First-principles data

Crystal, Symmetry, Theory, V/N [Å³/atom]
TaRu₂In, "P4/mmm, No. 123", PET-MAD-S 1.6 (machine-learned potential), 16.3